1. beta-gallium(III) oxide (space group C2/m), Be_Ga–Zr_Ga center, charge 0, on the Ga site with 4 O at 1.84 to 1.87 Å and the Ga site with 6 O at 1.94 to 2.08 Å, atom: Be with 4 O at 1.62 to 1.74 Å, part of the defect: HSE06 ΔSCF on r2SCAN geometries (remark: such values missed their lab check, which had only other elements) Be 1s core-level binding energy shift relative to substitutional Be on the Ga site in charge state -1 0.50 eV
2. the gas-phase silylation Pt(CH3)2(cod) + Si2Cl6 → Pt(SiCl3)(CH3)(cod) + SiCl3CH3, cod: 1,5-cyclooctadiene: r2SCAN-D4//ωB97X-D3(BJ) (remark: not checked against measurements; part of the path wasn't followed, so the barrier may be higher) ΔH_TS (298 K, singlet, step 1 of 2, vs. separated reactants) 127.9 kJ/mol
3. α-cristobalite SiO2(101) with a single-silanol density of 4.9 nm⁻², band of the Mo-S stretch of SH bonded to Mo (mixed with the Mo-Cl stretch of Cl bonded to Mo; one mode per cell) at the reacting site after the step O-MoCl4* + H2S → O-MoCl3(SH)* + HCl (earlier: MoCl5 binds at O-H and loses Cl as HCl), 1.6 nm² supercell: PBEsol (remark: such values missed their lab check in r2SCAN+rVV10; the product may have lower forms) harmonic vibrational frequency 427 cm⁻¹
4. isolated O2 molecule on an unsupported h-BN monolayer containing a 13-atom pore (three rings around one B) with one H on each of the 9 rim atoms, bound by physisorption: r2SCAN+rVV10 out-of-plane distance of the mass center from the middle plane of the sheet 1.09 Å, lateral distance of the center of mass from the defect center 0.05 Å, acute angle between the molecule's axis and the sheet's normal 88 degrees, Bader charge of the molecule -0.01 e, shortest O(molecule)–H(sheet) distance 2.53 Å, O-O bond distance in the molecule 1.224 Å
5. the asymmetric 12.7° tilt grain boundary about [110], (-6 6 7)/(-7 7 5) in CsCl-type NiAl: r2SCAN radius of the largest empty sphere, measured to the nearest nucleus 1.94 Å
6. hexagonal germania, v_O–H_i center, charge -1, C2 symmetry, local vibrational mode: the 2nd highest of 4, a bend or wag of H across its bond to O: PBEsol at r2SCAN's lattice (remark: the structure may be metastable in r2SCAN) harmonic frequency 1022 cm⁻¹
7. atomic N on the Si-terminated C49-TiSi2(021) surface, axes a < c < b, 1.2 N atoms/nm², most stable site: rev-vdW-DF2 (remark: the real surface would probably be partly covered by its own adatoms) max. host atom displacement 0.12 Å, host strain energy E_strain 0.16 eV
8. OH-terminated amorphous InGaZnO4 (6.9 OH nm⁻²), band of the antisymmetric Ga-O stretch of OH bonded to Ga and W (mixed with the skeletal bend at W bonded to four F and three O; symmetric W-O stretch of OH bonded to Ga and W; one mode per cell) at the reacting site after the step O-WF5* + H2O → O-WF4(OH)* + HF (earlier: WF6 binds at O-H and loses F as HF), 1.2 nm² supercell: PBEsol (remark: one small patch, and a learned potential made the glass; the product may have lower forms) average interatomic distance in the bonds that stretch 1.960 Å